First-principles data

With r2SCAN-D4//ωB97X-D3(BJ), we obtain for gaseous Ru(CO)3(tBu-dad) (name: tricarbonyl(1,4-di-tert-butyl-1,4-diazabutadiene)ruthenium) (remark: not checked against measurements) a VIE of 6.44 eV, an AIE of 6.29 eV, a VEA of 0.67 eV, an AEA of 1.24 eV and an anion VDE of 1.53 eV. Calculations on the loss of O⁻ from TaOF3 on gas-phase electron attachment to leave neutral TaF3 with CCSD(T)//ωB97X-D3(BJ) (remark: not checked against measurements) yield a thermochemical threshold Eth(0 K) of 6.55 eV. Calculations on near-interface oxygen vacancy in a-HfO2/a-InGa3Zn2O8 (1.0 Å into the amorphous HfO2 from interface 1, at a site bonded to 3 Hf) with HISS (remark: one site in one model; shallow levels aren't counted; includes a wider rearrangement of the stack; a lower structure may be missing) yield a lowest-formation-energy charge state across the whole amorphous InGa3Zn2O8 band gap of 2 e. Calculations on substitutional Si on the Rh sublattice paired with a single Rh vacancy in orthorhombic Rh2Si (rhodium silicide) (Pnma) with DFT (PBEsol) (remark: the same calculation in r2SCAN missed its lab check on diffusion in compounds) yield a migration barrier along the a axis of 1.33 eV, a diffusion activation energy Q along the a axis, defect formation plus migration, stoichiometric composition at 300 °C of 5.25 eV, a migration barrier along the a axis relative to the lowest metastable state on the path of 1.33 eV, an activation energy for migration along [010] of 1.04 eV, an activation energy for diffusion along b (formation + migration), stoichiometric crystal at 300 °C of 4.96 eV and an Em (∥ b) from the lowest metastable minimum on the path of 1.04 eV. Calculations on a 6-atom Mo nanocluster on the CH3-capped Si(111) surface, one CH3 per top Si atom (lowest form found, unreacted with the surface) with rev-vdW-DF2 (remark: the same calculation in r2SCAN+rVV10 missed its lab check; an atom lies within the surface; includes the cost of raising sunken adatoms to the surface; rests on an intact structure that is metastable against reacting with the surface) yield an island binding energy per atom with respect to well-separated adatoms (> 0 if bound) of 1.23 eV and an E_detach (one atom to an isolated adatom) of 2.83 eV. With B2GP-PLYP-D3(BJ)//ωB97X-D3(BJ), we obtain for the gas-phase ion-pair dissociation e⁻ + IrClBr2 → IrBr2⁺ + Cl⁻ + e⁻ (remark: not checked against measurements; a ground state's spin is unsure) a thermochemical threshold Eth(0 K) of 8.61 eV. Calculations on F_i migration in orthorhombic NiSi (nickel silicide) (Pnma) (on the way F takes a site of Si and pushes that atom out) with RPBE on rescaled r2SCAN geometries (remark: not checked against measurements) yield an activation energy for migration along [010] neglecting zero-point energy of 0.62 eV and a migration energy Em along [010] including r2SCAN ZPE of 0.59 eV. With RPBE//rev-vdW-DF2, we obtain for Co(CH2CHCH2)(a) → Co(CH2CHCH)(a) + H(a) on the Co(0001) facet an activation energy from the adsorbed reactant of 0.70 eV. With r2SCAN+rVV10, we obtain for a wurtzite Al0.67Sc0.33N(0001) film sandwiched between N-terminated VN(111) electrodes under short-circuit conditions (8 cation planes thick, ordered alloy with zigzag chains of the rarer cation, rock-salt VN strained to fit the film, abrupt single-domain model, planes counted from the interface that the polarization points away from) (remark: not checked against measurements; an electrode reconstructed) an out-of-plane polar cation–anion displacement in cation layer 7 of 0.49 Å and an out-of-plane polar cation–anion displacement in cation layer 8 of 0.54 Å. With r2SCAN meta-GGA, we obtain for N-doped amorphous Ga-Zn-O (one N_O, Ga:Zn = 5:1) (charge +1, as N bonded to an O, with O bonded to Ga at 1.89 Å, Zn at 2.20 Å, and N bonded to Ga at 1.90 Å, Ga at 1.92 Å, Zn at 2.08 Å) (remark: a learned potential made the glass) an O-N bond length of 1.520 Å, a highest harmonic vibrational frequency of the defect atoms (host fixed) of 816 cm^-1, a q_Bader of that O of -0.91 e and a q_Bader of that N of -0.94 e. With rev-vdW-DF2//r2SCAN+rVV10, we obtain for the reaction MoF6 → MoF5* + F* at a full inhibitor layer of bis(dimethylamino)dimethylsilane (bound by SiMe2(NMe2)2 → SiC4H12N* + C2H6N*; 1.1 per nm²) on bare TiN(100) (1.78 nm² cell) (remark: not checked against measurements; its electronic state is in doubt) an E(adsorbed products) − E(separated reactants) of -5.53 eV. Calculations on an O atom (in C2H7HfO3Zn; bonded to H and Hf; accepting an H bond from O) of the adsorbed product of the step Hf-O-H* + ZnEt2 → Hf-O-ZnEt* + C2H6 (earlier: HfCl4 binds at O-H and loses Cl as HCl, then H2O replaces the grafted group's Cl with OH, releasing HCl (three times)) on OH-terminated α-cristobalite SiO2(101) bearing 4.9 single Si–OH groups per square nanometer (coverage 0.61 per nm²) with r2SCAN ΔSCF on r2SCAN+rVV10 geometries (remark: its lab check passed, but had no case like this; the product may have lower forms) yield an O 1s binding energy (referenced to the vacuum level of the adsorbate-free surface, calibrated to one measured line) of 537.73 eV, an O 1s relative binding energy (substrate line set to zero) of -0.24 eV, an initial-state O 1s chemical shift referenced to the substrate signal of -0.21 eV and a final-state (screening) contribution to the O 1s binding energy shift from the substrate line of -0.03 eV. With r2SCAN molecular dynamics, we obtain for one impact of a neutral 14 eV Ar atom on graphite cut parallel to the (0001) plane (incident at 45° from the normal, on a line that passes 1.47 Å from C at the top and 0.92 Å from C at the top, slab at 0 K, depths below the host's highest atom, negative above it) (remark: one trajectory, not a mean) a projectile KE after 58.3 fs of 5.80 eV, a projectile KE after 70.5 fs of 6.02 eV, a projectile KE after 82.5 fs of 6.10 eV, a projectile KE after 94.5 fs of 6.13 eV and a projectile KE after 106.4 fs of 6.13 eV. Calculations on hydrolytic Si–N scission by liquid H2O in a Si(OH)3-NH2 cluster representing silicon nitride (4 further explicit waters, in pure water, an alternative to the lowest path found, associative path) with ωB97M-V/SMD//B3LYP-D4 (remark: this method missed its lab check; ωB97M-V's Si-N barriers are far below those from measured etch rates) yield an activation free energy at 25 °C (largest rise from the reactants or any earlier minimum) of 63.2 kJ/mol. With r2SCAN meta-GGA, we obtain for S at the O position (SO) in c-In2O3 (charge 0, atom: In with 5 O at 2.10 to 2.29 Å and 1 S at 2.49 Å, 2.5 Å from the defect) a net Bader charge on In in the ground state of 1.85 e and a Δq_Bader(In) relative to the pristine bulk of -0.08 e. With r2SCAN on HSE06 geometries, we obtain for a Zn-on-In antisite (ZnIn) in monoclinic InGaZnO4 (indium gallium zinc oxide) (P2/m) (Ga and Zn ordered in rows, charge +1, spin 1, on the In site with 6 O at a mean 2.19 Å, about Cs symmetry, nucleus: Ga with 5 O at 1.87 to 2.16 Å, 3.92 Å from the atom with the most spin) (remark: the isotropic part lacks core polarization; in a test radical the isotropic part was over 25% off the all-electron value) a gallium-69 contact hyperfine constant of -9.38 MHz and a ⁶⁹Ga anisotropic hyperfine parameter b (A∥ = a + 2b) of -0.13 MHz. With optB88-vdW//rev-vdW-DF2, we obtain for SiH4_ads → SiH3_ads + H_ads on silicon-terminated Mo5Si3(110) (remark: not checked against measurements) a reaction energy relative to isolated adsorbed species, without coadsorbate interactions of -0.76 eV. Calculations on the gas-phase ion-pair formation e⁻ + PHMe2 → PMe2⁺ + H⁻ + e⁻ with CCSD(T)//ωB97X-D3(BJ) (remark: not checked against measurements) yield a thermochemical threshold Eth(0 K) of 10.60 eV. Calculations on an excess Co atom in non-crystalline Al2O3 (charge +2, Fermi level at mid-gap, mean over cells' lowest sites) with HSE06 on r2SCAN geometries (remark: not checked against measurements; a learned potential made the glass) yield a solution energy relative to a free cobalt atom of -3.57 eV. With r2SCAN+rVV10, we obtain for the tetragonal (P42/nmc) phase of HfO2 doped with Sc on 12.5% of cation sites, with 3.12% of the O sites vacant for charge compensation (stress-free, one quasi-random Hf28Sc4O62 cell) (remark: the tetragonal cell is distorted, and is tetragonal only on average) a V per cation of 32.78 Å3. With r2SCAN-D4//ωB97X-D3(BJ), we obtain for the gas-phase dissociative electron attachment e⁻ + MgCl(SMe) → MgCl⁻ + SMe (remark: not checked against measurements) a thermochemical threshold Eth(0 K) of 1.63 eV. Calculations on the aqueous cleavage of the Si-Sb bond of SiH2(OH)-SbH2 (a cluster model of antimony-doped silicon) by HF2⁻ (3 further explicit waters, etchant at 1 mol/L, associative path) with DLPNO-CCSD(T)/CBS//B3LYP-D4 plus ωB97M-V/SMD solvation (remark: this method missed its lab check) yield a relative Gibbs energy of the pre-reactive complex (25 °C, separated reactants as zero) of 16.6 kJ/mol, a relative free energy ΔG of the adduct IM1 at 25 °C (separated reactants taken as zero) of 36.4 kJ/mol, a Gibbs energy of the 2nd intermediate with respect to the infinitely separated reactants at 25 °C (bond ruptured, new group attached to the centre) of 17.0 kJ/mol, a free energy of the H-transfer transition state TS3 relative to the isolated reactants at 25 °C of 35.1 kJ/mol and a relative free energy of the product complex (PC) at 25 °C, with the sum of the isolated reactants set to zero of -77.4 kJ/mol. Calculations on the twin boundary on (21-34) in WC-type MoP with r2SCAN meta-GGA (remark: not checked against measurements) yield a reversible work of separation into plain, relaxed crystal faces of 2.97 J/m² and a bulk W_sep on the GB planes of 4.82 J/m². Calculations on an In atom (bonded to 5 O; 3.05 Å from the defect) at interstitial H (charge -1; as a hydroxyl; nearest metals In at 2.6 Å, In at 2.6 Å, Zn at 2.7 Å, In at 2.7 Å and Zn at 2.7 Å) in amorphous In-Zn oxide (In:Zn = 1:1) with LAK on r2SCAN geometries (remark: such values missed their lab check, which had only other elements; a learned potential made the glass; the structure isn't a minimum in HSE06; it may ionize in a larger cell; metals trap two of the electrons, and in HSE06 such forms are almost never as stable as charge +1; includes a lasting rearrangement of the glass) yield a ¹¹⁵In nuclear quadrupole coupling constant (C_Q) of -300 MHz. Calculations on *CH2CH2CCCHCHC + *O → *CHCH2CCCHCHC + *OH on Ir(211) with rev-vdW-DF2 yield a C-H separation at the saddle point for the dissociating bond of 1.44 Å, a H-O bond length in the transition state (forming bond) of 1.25 Å, a ν_imag of the transition state (magnitude, slab frozen) of 1672 cm^-1, a net charge on the adsorbate at the saddle point (Bader partitioning) of -1.32 e and a zero-point energy correction to the forward activation energy of -0.17 eV. With r2SCAN meta-GGA, we obtain for an O atom (bonded to 3 In at 2.00 to 2.16 Å) (the lower in coupling of 2 such) in amorphous indium gallium zinc oxide with an atomic ratio of In:Ga:Zn = 3:2:1 (defect-free, quenched sample 1) (remark: such values missed their lab check; a learned potential made the glass) a ¹⁷O quadrupolar coupling constant C_Q of 5.18 MHz and an EFG tensor asymmetry of 0.49. Calculations on the scission of the Si-N bond of Si(OH)3-NHSi(OH)3 (a Si3N4 model cluster) by OH⁻ in aqueous solution (3 further explicit waters, etchant at 1 mol/L, associative path) with LC-ωPBE-D3(BJ)/SMD//B3LYP-D4 (remark: this method missed its lab check) yield a relative Gibbs energy of the pre-reactive complex (25 °C, separated reactants as zero) of -9.5 kJ/mol, a ΔG_TS1 referenced to the separate reactants (Si–O bond making and H transfer, T = 25 °C) of 36.7 kJ/mol, a relative free energy ΔG of the adduct IM1 at 25 °C (separated reactants taken as zero) of 9.6 kJ/mol, a G(TS2) − G(separated reactants) for H transfer at 25 °C of 34.3 kJ/mol, a Gibbs energy ΔG of the 2nd intermediate (addition complex) relative to the infinitely separated reactants at 25 °C of -7.6 kJ/mol and a G_rel of the 3rd TS (Si-N bond-breaking step, T = 25 °C, zero at isolated reactants) of -3.5 kJ/mol. Calculations on interstitial Cl in the subsurface of Al-terminated RuAl(100) (1.4 Cl atoms/nm², most stable site 2.15 to 4.3 Å deep) with BEEF-vdW on rescaled rev-vdW-DF2 geometries (remark: the same calculation in rev-vdW-DF2 missed its lab check on pure metals) yield a chlorine incorporation energy for μ_Cl = E(HCl) − ½ E(H2) (gas-phase references, negative if exothermic) of 5.77 eV and a relative energy (on-surface chlorine taken as zero) of 7.76 eV. Calculations on a free-standing 1.17 nm thick (10-10) film of Ru (P63/mmc) (10 atomic layers, both faces Ru-terminated and cut 0.78 Å above the next layer, with 8.7 N atoms/nm² adsorbed in an ordered layer on the top face) with RPBE on rescaled r2SCAN geometries (remark: functionals differ widely on its moments) yield a highest atom-resolved magnetic moment of 0.27 μB, a lowest signed atom-resolved magnetic moment (positive along the largest moment) of 0.00 μB and a sum of local magnetic moments per 11-atom cell of 0.37 μB. With DFT (PBEsol), we obtain for Si randomly substituted for Ta in hexagonal TaSi2 (tantalum silicide) (P6_222) (5.8 per 100 lattice sites, or 17% of the Ta sites) (remark: many defects may have changed form on relaxing) a minimum Ta–Ta nearest-neighbor distance of 3.13 Å, a smallest separation between any tantalum atom and its nearest silicon neighbour of 2.55 Å and a minimum Si–Si nearest-neighbor distance of 2.28 Å. With ωB97X-D3(BJ), we obtain for gaseous CH3N(CH3)SiH2OSiH2OSiH2OH a total dipole moment of 2.79 D. With HSE06 hybrid DFT, we obtain for F-doped amorphous In-Ga-O (one F_O, In:Ga = 3:1) (at an O site originally bonded to In at 2.15 Å, In at 2.16 Å, In at 2.17 Å, In at 2.21 Å) (remark: a learned potential made the glass; not checked against measurements; one site in one model) an energy change on filling the oxygen vacancy from ½F2 (charge 0 before and +1 after, Fermi level at the conduction band edge, negative if favourable) of -4.62 eV and an energy change on filling the oxygen vacancy from ½F2 (charge +2 before and +1 after, Fermi level at the conduction band edge, negative if favourable) of -4.58 eV.